Simulation summary

amorphous multicomponent oxide with In, Ga and Zn cations in a mole ratio of 2:3:1, O atom (neighbours Ga at 1.85 Å (which has 4 O), In at 2.09 Å (5 O), In at 2.14 Å (4 O); 2.57 Å from the defect) at an O vacancy (charge +2; the missing O was bonded to 3 In; nearest metals In at 2.2 Å, In at 2.4 Å, In at 2.7 Å, Ga at 2.8 Å and Zn at 3.3 Å) by r2SCAN meta-GGA (remark: such values missed their lab check; a learned potential made the glass) => NQCC C_Q for ¹⁷O 6.27 MHz, EFG asymmetry parameter η 0.43
amorphous multicomponent oxide with In, Ga and Zn cations in a mole ratio of 4:1:1, O atom (bonded to 4 In at 2.06 to 2.35 Å) (the lower in coupling of 2 such), defect-free, melt-quenched sample 5 by r2SCAN with semicore states (remark: such values missed their lab check; a learned potential made the glass) => NQCC C_Q for ¹⁷O -3.07 MHz
amorphous indium-zinc oxide (1:5 In:Zn), O atom (neighbours Zn at 1.95 Å (which has 4 O), Zn at 2.02 Å (4 O), Zn at 2.03 Å (4 O), Zn at 2.34 Å (3 O); 2.5 Å from the defect) at an O vacancy holding one H (charge -1; as H on metal; the missing O was bonded to 1 In and 3 Zn; nearest metals Zn at 1.7 Å, Zn at 1.9 Å, In at 2.1 Å, Zn at 2.6 Å and Zn at 2.9 Å) by HSE06 on r2SCAN geometries (remark: such values missed their lab check; a learned potential made the glass; it may ionize in a larger cell; metals trap two of the electrons, and in HSE06 such forms are almost never as stable as charge +1) => NQCC C_Q for ¹⁷O 4.86 MHz, EFG asymmetry parameter η 0.39
amorphous Ga2O3, O atom (neighbours Ga at 1.81 Å (which has 4 O), Ga at 1.85 Å (4 O), Ga at 2.01 Å (4 O); 2.46 Å from the defect) at an O vacancy with one H 2.1 Å away (charge -1; as H on metal; the missing O was bonded to 3 Ga; the metals nearest to the vacant site are Ga at 1.4 Å, Ga at 1.6 Å, Ga at 2.2 Å, Ga at 3.2 Å and Ga at 3.6 Å) by HSE06 on r2SCAN geometries (remark: such values missed their lab check; a learned potential made the glass; metals trap two of the electrons; the sign means little, as η is near 1) => NQCC C_Q for ¹⁷O -5.18 MHz, EFG asymmetry parameter η 0.98
amorphous gallium-zinc oxide (5:1 Ga:Zn), O atom (bonded to 3 Ga; 3.14 Å from the defect) at an O vacancy (charge +2; the missing O was bonded to 2 Ga and 1 Zn; nearest metals Ga at 2.1 Å, Ga at 2.5 Å, Zn at 2.6 Å, Ga at 2.9 Å and Ga at 3.3 Å) by r2SCAN meta-GGA (remark: such values missed their lab check; a learned potential made the glass; includes a lasting rearrangement of the glass; the sign means little, as η is near 1) => NQCC C_Q for ¹⁷O 4.31 MHz, EFG asymmetry parameter η 0.94
amorphous multicomponent oxide with In, Ga and Zn cations in a mole ratio of 2:1:3, O atom (bonded to 3 In and 1 Zn; 2.90 Å from the defect) at interstitial H (charge -1; as a hydroxyl; nearest metals Zn at 2.4 Å, Ga at 2.4 Å, In at 2.6 Å, In at 2.8 Å and Zn at 3.0 Å) by r2SCAN meta-GGA (remark: such values missed their lab check; a learned potential made the glass; metals trap two of the electrons, and in HSE06 such forms are almost never as stable as charge +1) => NQCC C_Q for ¹⁷O 2.80 MHz, EFG asymmetry parameter η 0.57
amorphous multicomponent oxide with In, Ga and Zn cations in a mole ratio of 1:3:6, O atom (bonded to 1 In, 1 Ga and 2 Zn; 2.61 Å from the defect) at interstitial H (charge -1; as H on metal; nearest metals Zn at 1.6 Å, Zn at 1.8 Å, Zn at 2.6 Å, Ga at 2.9 Å and Ga at 3.4 Å) by LAK on r2SCAN geometries (remark: such values missed their lab check; a learned potential made the glass; usually not the lowest form at this charge; includes a lasting rearrangement of the glass) => NQCC C_Q for ¹⁷O 2.33 MHz
amorphous In-Ga oxide (In:Ga = 2:1), O atom (bonded to 3 In and 1 Ga; 3.49 Å from the defect) at an O vacancy holding one H (charge -1; as H on metal; the missing O was bonded to 2 In and 2 Ga; nearest metals In at 1.6 Å, In at 2.0 Å, Ga at 2.2 Å, Ga at 3.0 Å and Ga at 3.3 Å) by r2SCAN meta-GGA (remark: such values missed their lab check; a learned potential made the glass; it may ionize in a larger cell; metals trap two of the electrons, and in HSE06 such forms are almost never as stable as charge +1; includes a lasting rearrangement of the glass) => NQCC C_Q for ¹⁷O -2.48 MHz, EFG asymmetry parameter η 0.17
amorphous multicomponent oxide with In, Ga and Zn cations in a mole ratio of 3:1:1, O atom (bonded to 3 In and 1 Ga; to 2 In and 1 Ga without the defect; 2.40 Å from the defect) at interstitial H (charge -1; as a hydroxyl; nearest metals Ga at 2.4 Å, Ga at 2.4 Å, In at 3.0 Å, In at 3.0 Å and Zn at 3.3 Å) by r2SCAN meta-GGA (remark: such values missed their lab check; a learned potential made the glass; metals trap two of the electrons, and in HSE06 such forms are almost never as stable as charge +1; includes a lasting rearrangement of the glass) => NQCC C_Q for ¹⁷O 2.90 MHz, EFG asymmetry parameter η 0.26
amorphous indium-zinc oxide (1:3 In:Zn), O atom (bonded to 4 Zn at 1.92 to 2.04 Å), defect-free, melt-quenched sample 6 by LAK on r2SCAN geometries (remark: such values missed their lab check; a learned potential made the glass) => NQCC C_Q for ¹⁷O -1.47 MHz
a-InGaZnO₄ cooled at a rate of 3 × 10¹² K/s, O atom (bonded to 1 In, 1 Ga and 1 Zn; 2.85 Å from the defect) at an O vacancy (charge 0; the missing O was bonded to 1 In, 1 Ga and 1 Zn; nearest metals Ga at 1.6 Å, Zn at 1.6 Å, In at 1.9 Å, Ga at 3.5 Å and Ga at 3.6 Å) by r2SCAN meta-GGA (remark: such values missed their lab check; a learned potential made the glass) => NQCC C_Q for ¹⁷O 5.27 MHz, EFG asymmetry parameter η 0.18
amorphous gallium-zinc oxide (2:1 Ga:Zn), O atom (bonded to 3 Ga; 2.76 Å from the defect) at an O vacancy holding two H (charge +2; as one H on metal and a hydroxyl; the missing O was bonded to 2 Ga and 2 Zn; nearest metals Ga at 1.7 Å, Ga at 2.3 Å, Zn at 2.4 Å, Zn at 2.5 Å and Ga at 3.5 Å) by LAK on r2SCAN geometries (remark: such values missed their lab check; a learned potential made the glass) => NQCC C_Q for ¹⁷O 2.51 MHz
amorphous indium-gallium oxide (1:2 In:Ga), O atom (bonded to 3 Ga; 3.67 Å from the defect) at an O vacancy holding one H (charge +1; as H on metal; the missing O was bonded to 1 In and 3 Ga; nearest metals Ga at 1.9 Å, Ga at 1.9 Å, Ga at 2.2 Å, In at 2.3 Å and Ga at 3.4 Å) by r2SCAN meta-GGA (remark: such values missed their lab check; a learned potential made the glass) => NQCC C_Q for ¹⁷O 4.44 MHz, EFG asymmetry parameter η 0.57
amorphous multicomponent oxide with In, Ga and Zn cations in a mole ratio of 1:2:1, O atom (bonded to 1 In and 2 Ga; 3.43 Å from the defect) at an O vacancy holding one H (charge -1; as H on metal; the missing O was bonded to 1 In and 2 Ga; nearest metals Ga at 1.7 Å, Ga at 2.1 Å, Ga at 2.5 Å, In at 3.2 Å and In at 3.4 Å) by LAK on r2SCAN geometries (remark: such values missed their lab check; a learned potential made the glass; metals trap two of the electrons, and in HSE06 such forms are almost never as stable as charge +1; includes a lasting rearrangement of the glass) => NQCC C_Q for ¹⁷O 5.11 MHz
amorphous indium-zinc oxide (1:1 In:Zn), O atom (bonded to 2 In and 2 Zn; 3.58 Å from the defect) at interstitial H (charge -1; as H on metal; nearest metals Zn at 1.6 Å, In at 2.0 Å, Zn at 2.4 Å, Zn at 2.7 Å and Zn at 3.1 Å) by HSE06 on r2SCAN geometries (remark: such values missed their lab check; a learned potential made the glass; usually not the lowest form at this charge; includes a lasting rearrangement of the glass; the sign means little, as η is near 1) => NQCC C_Q for ¹⁷O -2.82 MHz
amorphous In-Zn oxide (In:Zn = 2:1), O atom (neighbours In at 2.07 Å (which has 5 O), In at 2.10 Å (5 O), In at 2.13 Å (5 O); 2.63 Å from the defect) at an O vacancy (charge 0; the missing O was bonded to 3 In and 1 Zn; nearest metals In at 1.6 Å, In at 2.1 Å, In at 2.4 Å, Zn at 2.7 Å and In at 3.7 Å) by r2SCAN meta-GGA (remark: such values missed their lab check; a learned potential made the glass; it may ionize in a larger cell) => NQCC C_Q for ¹⁷O 4.53 MHz, EFG asymmetry parameter η 0.44
amorphous indium-zinc oxide (5:1 In:Zn), O atom (bonded to 3 In and 1 Zn; to 4 In and 1 Zn without the defect; 3.41 Å from the defect) at interstitial H (charge -1; as a hydroxyl; nearest metals In at 2.6 Å, In at 2.7 Å, In at 2.7 Å, In at 3.0 Å and In at 3.1 Å) by r2SCAN meta-GGA (remark: such values missed their lab check; a learned potential made the glass; it may ionize in a larger cell; metals trap two of the electrons, and in HSE06 such forms are almost never as stable as charge +1; includes a lasting rearrangement of the glass) => NQCC C_Q for ¹⁷O 3.25 MHz, EFG asymmetry parameter η 0.31
amorphous In-Ga oxide (In:Ga = 3:1), O atom (bonded to 3 In; 3.18 Å from the defect) at an O vacancy holding one H (charge +1; as H on metal; the missing O was bonded to 3 In and 1 Ga; nearest metals In at 2.0 Å, In at 2.1 Å, Ga at 2.1 Å, In at 2.7 Å and Ga at 3.7 Å) by r2SCAN meta-GGA (remark: such values missed their lab check; a learned potential made the glass) => NQCC C_Q for ¹⁷O 3.19 MHz, EFG asymmetry parameter η 0.88
amorphous gallium-zinc oxide (1:5 Ga:Zn), O atom (neighbours Zn at 1.82 Å (which has 3 O), Zn at 1.98 Å (4 O), Zn at 2.03 Å (4 O), Zn at 2.03 Å (4 O); 3.03 Å from the defect) at an O vacancy (charge +2; the missing O was bonded to 5 Zn; nearest metals Zn at 2.3 Å, Zn at 2.3 Å, Zn at 2.4 Å, Zn at 2.6 Å and Zn at 2.7 Å) by r2SCAN meta-GGA (remark: such values missed their lab check; a learned potential made the glass; includes a lasting rearrangement of the glass) => NQCC C_Q for ¹⁷O 3.19 MHz, EFG asymmetry parameter η 0.22
amorphous indium-gallium oxide (1:5 In:Ga), O atom (bonded to 4 Ga; 2.93 Å from the defect) at interstitial H (charge -1; as H on metal; nearest metals Ga at 1.5 Å, In at 2.2 Å, Ga at 2.7 Å, Ga at 3.1 Å and Ga at 3.2 Å) by HSE06 on r2SCAN geometries (remark: such values missed their lab check; a learned potential made the glass; usually not the lowest form at this charge) => NQCC C_Q for ¹⁷O -2.37 MHz
amorphous multicomponent oxide with In, Ga and Zn cations in a mole ratio of 5:1:6, O atom (bonded to 1 In and 3 Zn; 3.18 Å from the defect) at an O vacancy holding one H (charge +1; as H on metal; the missing O was bonded to 3 In and 1 Zn; nearest metals Zn at 2.0 Å, In at 2.3 Å, In at 2.4 Å, In at 2.8 Å and In at 2.8 Å) by r2SCAN meta-GGA (remark: such values missed their lab check; a learned potential made the glass) => NQCC C_Q for ¹⁷O -2.82 MHz, EFG asymmetry parameter η 0.27
amorphous multicomponent oxide with In, Ga and Zn cations in a mole ratio of 10:1:1, O atom (bonded to 4 In; 3.47 Å from the defect) at interstitial H (charge +1; as a hydroxyl; nearest metals In at 2.4 Å, In at 2.6 Å, In at 2.7 Å, In at 2.8 Å and In at 3.1 Å) by LAK on r2SCAN geometries (remark: such values missed their lab check; a learned potential made the glass; the sign means little, as η is near 1) => NQCC C_Q for ¹⁷O -1.24 MHz
amorphous gallium-zinc oxide (1:1 Ga:Zn), O atom (bonded to 1 Ga and 3 Zn; 2.86 Å from the defect) at an O vacancy holding one H (charge +1; as H on metal; the missing O was bonded to 1 Ga and 2 Zn; nearest metals Zn at 2.0 Å, Ga at 2.1 Å, Zn at 2.3 Å, Ga at 2.9 Å and Ga at 3.2 Å) by HSE06 on r2SCAN geometries (remark: such values missed their lab check; a learned potential made the glass) => NQCC C_Q for ¹⁷O 3.75 MHz
amorphous multicomponent oxide with In, Ga and Zn cations in a mole ratio of 3:2:1, O atom (bonded to 1 In, 1 Ga and 1 Zn; to 2 In, 1 Ga and 1 Zn without the defect; 3.48 Å from the defect) at interstitial H (charge -1; as a hydroxyl; nearest metals Ga at 2.4 Å, Ga at 2.5 Å, In at 2.6 Å, In at 2.9 Å and Ga at 3.3 Å) by HSE06 on r2SCAN geometries (remark: such values missed their lab check; a learned potential made the glass; metals trap two of the electrons, and in HSE06 such forms are almost never as stable as charge +1) => NQCC C_Q for ¹⁷O 4.15 MHz